Task: estimate the r²SCAN result for La2Ir4SnAs3 (lanthanum iridium tin arsenide) (space group #115).
Answer: incompressibility 156 GPa

Task: estimate the r2SCAN+U result for RaSr2Mn2Si4O14 (space group #5).
Answer: incompressibility 104 GPa

Task: estimate the r²SCAN result for ZnSiTeO6 (space group P-31c).
Answer: incompressibility 165 GPa

Q: What does r2SCAN+U give for Mn2Si4O11 (space group #2)?
A: The incompressibility is 87 GPa.

Task: estimate the r²SCAN result for the La-Ni-Cu compound LaNiCu2 (space group #160).
Answer: incompressibility 89 GPa

Task: estimate the r²SCAN result for TiV4Mo3 (space group P4/mmm).
Answer: incompressibility 189 GPa

Q: What does r²SCAN give for YbMnSi (ytterbium manganese silicide) (space group #62)?
A: The incompressibility is 68 GPa.

Q: What does r2SCAN+U give for CuFeAlO4 (copper iron aluminum oxide) (space group #4)?
A: The incompressibility is 200 GPa.

Q: What does r²SCAN give for Sr2Pt8P (strontium platinum phosphide) (space group #38)?
A: The incompressibility is 157 GPa.

Q: What does r²SCAN give for Ca2Fe3B5 (calcium iron boride) (space group #5)?
A: The incompressibility is 122 GPa.

Task: estimate the r²SCAN result for Y2NiCu3Ge4 (space group P-4m2).
Answer: incompressibility 113 GPa

Task: estimate the r2SCAN+rVV10 result for MgAs2 (magnesium arsenide) (space group #14).
Answer: incompressibility 43 GPa

Q: What does r²SCAN give for RbEuPO4 (space group Pnma)?
A: The incompressibility is 63 GPa.

Task: estimate the r²SCAN result for the Y-Ru-In compound Y5Ru2In (space group #140).
Answer: incompressibility 60 GPa

Q: What does r2SCAN+U give for Cs2KMoF6 (cesium potassium molybdenum fluoride) (space group #225)?
A: The incompressibility is 38 GPa.

Q: What does r²SCAN give for Rh2Zn (space group Cm)?
A: The incompressibility is 216 GPa.

Task: estimate the r²SCAN result for the Fe-Rh-Pt compound FeRh2Pt (space group #119).
Answer: incompressibility 240 GPa

Q: What does r²SCAN give for the Ti-Ir-Pt compound Ti3Ir2Pt (space group #65)?
A: The incompressibility is 233 GPa.

Task: estimate the r2SCAN+rVV10 result for Be2Te7Cl6 (space group #58).
Answer: incompressibility 22 GPa

Task: estimate the r2SCAN+rVV10 result for Cs3In2Br9 (cesium indium bromide) (space group #194).
Answer: incompressibility 15 GPa

Task: estimate the r2SCAN+rVV10 result for SrLaSbTe (space group R3m).
Answer: incompressibility 44 GPa

Task: estimate the r²SCAN result for Na4P2S6 (sodium hexathiohypodiphosphate) (space group #12).
Answer: incompressibility 24 GPa

Q: What does r²SCAN give for the Nb-Fe-Pt compound NbFePt6 (space group #123)?
A: The incompressibility is 256 GPa.

Task: estimate the r²SCAN result for La3AgIn2 (space group P4/mmm).
Answer: incompressibility 51 GPa

Q: What does r²SCAN give for the Mg-In-Sn compound Mg7InSn2 (space group #139)?
A: The incompressibility is 45 GPa.

Task: estimate the r2SCAN+rVV10 result for the Ba-Zn-In compound Ba4ZnIn (space group #123).
Answer: incompressibility 15 GPa

Q: What does r²SCAN give for the Ba-Pd-Ag compound Ba6PdAg (space group #148)?
A: The incompressibility is 12 GPa.

Task: estimate the r²SCAN result for the Sr-Ag-Au-Ga compound Sr2AgAu4Ga3 (space group #115).
Answer: incompressibility 76 GPa

Q: What does r²SCAN give for Hf4SiC2Sb (space group #187)?
A: The incompressibility is 161 GPa.

Q: What does r²SCAN give for ScMn6Sn2Ge4 (space group P6/mmm)?
A: The incompressibility is 107 GPa.

Q: What does r²SCAN give for ZnAlF5·2H2O (space group #74)?
A: The incompressibility is 75 GPa.

Task: estimate the r²SCAN result for Ca3Ni7Zn2 (space group R-3m).
Answer: incompressibility 107 GPa